Simulation summary

According to r²SCAN, Reuss's bound at 300 K, orthorhombic B2C14Ca (Cmmm) has a r2SCAN Reuss-averaged bulk modulus at room temperature of 52.4 GPa.
According to Boltzmann equation in PET-MAD, on a structure that the potential relaxed and DFT didn't, hexagonal O3PdRa (P63cm) (temperature: 300) has a relative coherence contribution to the lattice thermal conductivity at room temperature (BTE, machine-learned potential) of 4.22 %, a Γ_4ph/Γ_total of heat-carrying modes (300 K, BTE, ML potential) of 7.8 %, a Λ_50 at room temperature (phonon BTE, MLIP) of 20.8 nm, a lattice thermal conductivity κ_a at room temperature (Boltzmann transport, ML potential) of 1.89 W/m-K, a bb component of the lattice thermal conductivity tensor at room temperature (BTE with MLIP force constants) of 1.89 W/m-K and a c-axis lattice thermal conductivity at room temperature from the Boltzmann transport equation with a machine-learned potential of 19.09 W/m-K.
At the r²SCAN level, hexagonal BO3Rh (P6322) shows a formation energy from the elements of -1.67 eV/atom.
At the r²SCAN level, a (0001) slab of hexagonal AlB2 (P6/mmm) shows a work function of 4.85 eV.